Formula  Symmetry  Case  Theory  True tensile stress (at 1% tensile strain) [GPa]  True tensile stress (at 2.5% tensile strain) [GPa]  True tensile stress (at 5% tensile strain) [GPa]  True tensile stress (at 7.5% tensile strain) [GPa]  True tensile stress (at 10% tensile strain) [GPa]  True tensile stress (at 12.5% tensile strain) [GPa]
InAs (indium arsenide)  F-43m  in tension along [221], other stresses relaxed  r2SCAN  0.85  2.09  4.00  5.72  7.15  8.33